Q: What does DFT-r2SCAN give for an O atom (bonded to 2 In, 1 Ga and 1 Zn; 2.39 Å from the defect) at an O vacancy (charge +2; the missing O was bonded to 1 In, 1 Ga and 2 Zn; nearest metals Zn at 2.2 Å, Zn at 2.4 Å, Ga at 2.5 Å, In at 2.6 Å and Ga at 3.5 Å) in glassy InGaZnO4 (remark: not checked against measurements; a learned potential made the glass; without the cell's charged background, about 0.2 eV higher per unit of positive charge; with the core hole its sign may differ)?
A: The initial-state O 1s core-level shift (CLS) from the mean O binding energy in the defect-free film is 0.74 eV and the initial-state chemical shift of the O 1s XPS binding energy from the same atom's defect-free value is -0.03 eV.

Q: What does optB88-vdW//rev-vdW-DF2 give for atomic Cl on IrSi(011), Si termination, axis convention b < a < c, precovered by 7.6 Si per nm² (1.57 nm² surface supercell) (remark: the same calculation in rev-vdW-DF2 missed its lab check on clean surfaces; the surface itself rearranges)?
A: The Ead (negative = bound) is -3.65 eV and the E_ads − E_ads(clean surface), positive if weaker is -0.05 eV.

Task: estimate the r²SCAN molecular dynamics result for the recoil ejection of S2MoF3 from the surface of F-modified monolayer MoS2 (2.9 F/nm²) (4.113 eV center-of-mass recoil of S2MoF3 along the outward normal, with its S atom 3.93 Å below the highest atom and 2 S-Mo bonds to the substrate, cell area 1.40 nm², T = 0 K, one trajectory).
Answer: m(S2MoF3) within the atomic spheres at t = 27.66 fs 0.00 μB, m(S2MoF3) within the atomic spheres at t = 60.35 fs 0.00 μB, m(S2MoF3) within the atomic spheres at t = 99.58 fs 0.01 μB and m(S2MoF3) within the atomic spheres at t = 158.42 fs 0.23 μB

Q: What does DFT-r2SCAN give for extra H atom at an interstitial site near the amorphous HfO2/amorphous Al2O3 interface (host a-Al2O3, depth from interface 1: 1.0 Å, bonded neighbors: 1 O at q = +1, 1 Al and 1 Hf at q = -1) (remark: one site in one model; the same calculation in HSE06 missed its lab check)?
A: The trap energy ET − EV for the +1/-1 transition, with respect to the a-HfO2 valence band is 2.89 eV.

Q: What does DFT-r2SCAN give for a Ga atom (neighbours O at 1.82, 1.87 and 1.91 Å; nearest metal Ga at 2.85 Å; 2.47 Å from the defect) with the most spin in its sphere at an O vacancy holding one H (charge 0; as H on metal; the missing O was bonded to 3 Ga; nearest metals Ga at 1.9 Å, Ga at 1.9 Å, Ga at 2.5 Å, Ga at 3.3 Å and Ga at 3.5 Å) in amorphous oxide of In and Ga in the atomic ratio 1:5 (remark: not checked against measurements; a learned potential made the glass; this method's Ga and In couplings were 30 to 70% too small in two measured radicals; the isotropic part lacks core polarization; this form is never the stable one in HSE06)?
A: The isotropic average Tr(A)/3 of the ⁶⁹Ga hyperfine tensor is 2367 MHz, the principal value of A(⁶⁹Ga) with the smallest magnitude is 2291 MHz, the ⁶⁹Ga hyperfine principal value (intermediate in magnitude) is 2298 MHz and the gallium-69 principal hyperfine parameter A of largest magnitude is 2513 MHz.

Q: What does r²SCAN ΔSCF on r²SCAN+rVV10 geometries give for an O atom (in CO; bonded to C) of the adsorbed product of the step Ni(CO)4 → Ni(CO)3* + CO* on bare Pt(111) surface (θ = 0.94 nm⁻²) (remark: not checked against measurements; the program warned about the relaxation's electronic state; the product may have lower forms)?
A: The O 1s BE shift (after adding the work function of the surface without adsorbates, reference: O attached to C in Ni(CO)4 vapor) is -4.14 eV, the O 1s BE shift, initial-state part (adsorbate-free surface WF added, reference: O bonded to C in gas-phase Ni(CO)4) is -0.79 eV and the electronic relaxation part of the work-function-corrected oxygen 1s XPS shift vs. O attached to C in Ni(CO)4 vapour (Φ of the adsorbate-free surface added) is -3.35 eV.

Q: What does PBEsol ΔSCF on r²SCAN+rVV10 geometries give for an F atom (in F5W; bonded to W) of the adsorbed product of the step WF6 → WF5* + F* on bare, unpassivated (100) TiN (θ = 0.86 nm⁻²) (remark: its lab check passed, but had no case like this; the program warned about the relaxation's electronic state; the product may have lower forms)?
A: The F 1s core-level binding energy (CLBE, Fermi-level reference, aligned to one measured peak) is 684.22 eV.

Q: What does HSE06+D3(BJ)//r²SCAN+rVV10 give for In_4 cluster on the hydroxylated (-111) surface of monoclinic HfO2 with 2.3 nm⁻² terminal OH and 2.3 nm⁻² bridging OH (unreacted with the surface) (remark: the same calculation in r2SCAN+rVV10 missed its lab check)?
A: The energy of the non-flat (heaped or upright) geometry referenced to the flat-lying geometry is -0.04 eV.

Task: estimate the DFT-PBEsol result for randomly placed Mg atoms on Al sites in Al3Sc in Pm-3m (2.9 per 100 lattice sites, or 4% of the Al sites).
Answer: minimum Mg–Mg nearest-neighbor distance 2.91 angstrom, d_min(Mg–Sc) 2.91 angstrom, d_min(Mg–Al) 2.87 angstrom, minimum Sc–Sc nearest-neighbor distance 3.99 angstrom, d_min(Sc–Al) 2.83 angstrom and minimum Al–Al nearest-neighbor distance 2.84 angstrom

Task: estimate the PBE0-D3(BJ)/SMD//B3LYP-D4 result for water-induced Si–Br bond scission in the Si(SiH3)3–Br cluster model of post-halogen-etch Si in aqueous media (associative pathway in pure water, 4 extra explicit H2O) (remark: this method missed its lab check; rough, as its top isn't a saddle).
Answer: Δ‡G at 25 °C (greatest increase from the reactants or any preceding local minimum) 39.7 kJ/mol and per-bond log10 TST rate (rate in s⁻¹) in water alone at T = 25 °C 5.8

Q: What does PBEsol on r²SCAN geometries give for lithium interstitial in amorphous GeSe (EF = (E_VBM + E_CBM)/2) (remark: not checked against measurements; a learned potential made the glass)?
A: The stable charge state q is 1 e.

Task: estimate the DD-PBE0 on HSE06 geometries result for a strontium–nitrogen defect pair (SrLa–NO) in hexagonal lanthanum sesquioxide (charge +3, spin 1/2, on the O site with 4 La at a mean 2.39 Å, about C1 symmetry, nucleus: O with 6 La at 2.60 to 2.80 Å, 3.23 Å from the atom with the most spin) (remark: the sign means little, as η is near 1).
Answer: ¹⁷O CQ 0.80 MHz

Q: What does ωB97M-V/SMD//B3LYP-D4 give for the aqueous cleavage of the Si-O bond of Si(NH2)(OH)2-OSiH3 (a cluster model of silicon oxynitride) by HF with HCl (3 further explicit waters, etchant at 1 mol/L, its parts already together, associative path) (remark: this method missed its lab check)?
A: The ΔG(separated reactants → reactant complex) at 25 °C is -28.6 kJ/mol, the Gibbs free energy of the first transition state (Si-F bond formation) relative to the separated reactants at 25 °C is -15.4 kJ/mol, the ΔG(INT1, adduct) at 25 °C relative to separated reactants is -51.9 kJ/mol, the ΔG(separated reactants → TS2) at 25 °C (H transfer) is -28.9 kJ/mol, the Gibbs free energy of the second intermediate (adduct) relative to the separated reactants at 25 °C is -29.1 kJ/mol and the G_rel of the 3rd TS (Si-O bond-breaking step, T = 25 °C, zero at isolated reactants) is -16.0 kJ/mol.

Task: estimate the DFT-PBEsol result for the band of the antisymmetric C-H stretch of CH3 bonded to two Rh (one mode per cell) at the reacting site after the step OMe* → O* + CH3* (earlier: OMe is adsorbed alone) on pristine Rh(111) (1.0 nm² supercell) (remark: not checked against measurements; the product may have lower forms).
Answer: infrared intensity per cell for polarization perpendicular to the surface 0.0 km/mol

Task: estimate the DFT-r2SCAN result for an O atom (bonded to 1 In and 2 Ga at 1.81 to 2.18 Å) in amorphous InGaZnO_x (In/Ga/Zn molar ratio 1/4/1) (sample 6, generated by quenching, no defect introduced) (remark: such values missed their lab check; a learned potential made the glass).
Answer: nuclear quadrupole coupling constant C_Q of ¹⁷O 5.43 MHz and η (EFG) 0.74

Task: estimate the DFT-HSE06 result for a nitrogen dangling bond with three Ga neighbours plus an added F atom, near the interface of an Al2O3 on Al0.25Ga0.75N(0001) stack (at a depth of 1.2 Å in Al0.25Ga0.75N, measured from interface 2 between its N face (000-1) and Al2O3) (remark: one site in one model).
Answer: net magnetic moment (spin only) in charge state 0 0.00 μB, distance from the F atom to its nearest bonded neighbor, N, in the 0 charge state 1.442 angstrom and partial charge of the fluorine atom from intrinsic atomic orbitals, charge state 0 -0.21 e